AlN (aluminum nitride), Pt-on-Al substitution (PtAl), charge +2, spin 1/2, about Cs symmetry, nucleus: N with 3 Al at 1.90 to 1.95 Å and 1 Pt at 1.97 Å, 1.97 Å from the atom with the most spin, mean of 2 alike by PBEsol on HSE06 geometries -> a_iso(¹⁴N) 8.65 MHz, ¹⁴N anisotropic hyperfine constant b (A∥ = a + 2b) 9.05 MHz, quadrupolar coupling constant CQ for nitrogen-14 3.04 MHz, spin-up minus spin-down electron count in the atom's Voronoi cell 0.174 electrons